near-interface oxygen interstitial in SiO2/4H-SiC(11-20), 0.0 Å from interface 1 in a-SiO2, bonded to 3 Si for q = +2 and to 2 Si for q = -2; HSE06 (remark: one site in one model; shallow levels aren't counted; includes a wider rearrangement of the stack; the defect moves or rebonds away from this site; its depth differs with its charge); favoured charge state with the Fermi energy at the 4H-SiC VBM: 2 e; stable charge state at the CBM of 4H-SiC: -2 e